monoclinic NiVO4(110) (#15), 9.0 Å slab / BLYP / largest local spin magnetic moment μ_spin: 1.563 μB
Ti8C3N2 (C2/m), Bi substituting for Ti (next to 3 C and 1 N), 1 in 16 / DFT-r2SCAN / lattice parameter a: 10.64 Å / unit cell dimension b: 6.020 Å / c: 5.444 Å / ⟨d⟩ from the doped site to its 4 NNs: 2.521 Å / relative change in mean atomic volume: 3.698 %
Cd3HgZn2S6 (P3m1), N substituting for S (site 5 of 6), 1 in 18 / DFT-PBEsol (remark: doubtful) / net magnetic moment of the simulation cell (spin only): 0.287 μB / largest local spin magnetic moment μ_spin: 0.034 μB
monoclinic Ta2PdSe6 (#12) / TM / N(E) within ~0.4 eV of EF: 0.181 states/eV per atom
monoclinic Ga2Se5 (#12) / rev-vdW-DF2 / hole effective mass (harmonic mean over directions): 0.743 mₑ
LaRhGa (P4/nmm), (100) surface, 10.7 Å film / HSE12s / work function Φ: 3.20 eV
orthorhombic BaSr3Rh2H10 (#25) / PET-OMat-S (machine-learned potential) / average volume per atom: 14.6 Å³/atom
monoclinic Ti5Ge (#12), Ta_Ti center (site 1 of 3), 1 in every 30 substituted / DFT-HSE06 / substitution energy: 0.42 eV
orthorhombic magnesium orthovanadate (Mg3V2O8) (#64) / BEEF-vdW (remark: doubtful: it includes the strain energy of another functional's geometry) / heat of formation: -2.68 eV per atom
Cd2Zn3SSe4 (C2), neutral Se vacancy (next to 1 Cd and 3 Zn), 40-atom cell, from the pure elements / DFT-PBEsol (remark: doubtful: this method may have relaxed the cell to another structure than the given one) / formation energy E_f: 3.14 eV
rhombohedral VRuTe3 (#148) / DFT-r2SCAN / K0: 57 GPa
Sc4FeTe (C2/c), (010) surface, 12.1 Å film / DFT-r2SCAN / work function Φ: 3.19 eV
Pt5InGe (P4/mmm), Ir substituting for Pt (12-fold site), 1 in 20 / DFT-r2SCAN / substitution energy: 1.23 eV
orthorhombic ordered Hf0.5Zr0.5Ge (#26), Pb_Ge center (next to 2 Ge, 4 Hf and 3 Zr), 1 in every 16 substituted / r2SCAN+SOC / N(E) within ~0.4 eV of EF: 0.287 states/eV per atom
tetragonal CaRuFeSi2 (#119) / BLYP / N(E) within ~0.4 eV of EF: 0.737 states/eV per atom
trigonal TaNiGa (#157) / HISS / N(E) within ~0.4 eV of EF: 0.278 states/eV per atom
hexagonal BaRh6Si4 (#187), Sn_Si center (9-fold site), doped with 25% tin / DFT-r2SCAN / lattice parameter a: 7.297 Å / c: 3.842 Å / ⟨d⟩ from the doped site to its 9 NNs: 2.625 Å / relative change in mean atomic volume: 6.657 %
NaAgF2 (C2/m), (100) surface, 5.4 Å film / HSEsol / ionization potential: 6.84 eV
tetragonal CaAl2Te4 (#97) / DFT-PBEsol (remark: without LO-TO splitting) / highest Γ-point phonon frequency: 341 1/cm
orthorhombic RbBa2BiO5 (#71) / DFT-PBEsol / average volume per atom: 18.7 Å³/atom
monoclinic Sc6TeS4 (#12) / DFT-PBEsol / heat of formation: -1.66 eV per atom
rhombohedral CoPt2Al4 (#166), neutral V_Pt center, 28-atom supercell, referenced to the pure elements / DFT-r2SCAN / formation energy E_f: 3.74 eV
tetragonal ordered Sc0.625Al0.375N (#81), P_N center (next to 2 Al and 2 Sc), 1 in every 16 substituted / WC (remark: doubtful: it includes the strain energy of another functional's geometry) / substitution energy: 3.18 eV
Mg2RuIn (P63/mmc), (0001) surface, 12.5 Å film / rMS-RPBEl / surface energy per unit area: 0.97 J m-2
monoclinic MnSnS4 (#10) / rVV10 / magnetic moment: 0.47 μ_B/atom
orthorhombic Ca2Rh4AlSi3 (#21), In_Si center (4-fold site), 1 in every 9 substituted / DFT-PBEsol (remark: doubtful: it relaxed to a cell whose proportions differ from the given one's by over 8%) / N(E) within ~0.4 eV of EF: 0.431 states/eV per atom
monoclinic Nb2ReWSe8 (#8) / rVV10 / Voigt–Reuss–Hill shear modulus: 29.56 GPa / E_VRH: 74.11 GPa / frequency of the highest optical mode at Γ in the computed cell: 293.1 1/cm / enthalpy of mixing ΔH_mix from the Pm end members NbReSe4 and NbWSe4: -4.207 meV atom⁻¹ / Poisson's ratio (Voigt–Reuss–Hill average): 0.254
tetragonal Ru2Al3 (#139), Fe_Al center (next to 6 Al and 8 Ru), 1 in every 15 substituted / DFT-r2SCAN / N(E) within ~0.4 eV of EF: 0.306 states/eV per atom / spin polarization near the Fermi level: 0.82 % / net magnetic moment of the simulation cell (spin only): 3.15 μB / largest local spin magnetic moment μ_spin: 3.167 μB
KAg2 (P63/mmc), (10-10) surface, 14.9 Å film / DFT-r2SCAN / mean NN distance: 3.025 Å / extent of the slab's atomic coordinates along the surface normal: 14.41 Å / separation of the closest pair of atoms: 2.755 Å
TaNi3 (R-3m), (0001) surface, 6.4 Å film / EAM (force field) / surface energy per unit area: 2.08 J m-2
InGa2P3 (Pmn21), neutral Ga-on-P antisite (next to 1 Ga and 3 In), 24-atom cell / DFT-r2SCAN (remark: doubtful) / net magnetic moment of the simulation cell (spin only): 0.222 μB / largest local spin magnetic moment μ_spin: 0.027 μB
tetragonal Hg2ZnTe3(100) (#119), 4.5 Å slab / DFT-HSE06 / theoretical smallest direct gap: 2.107 eV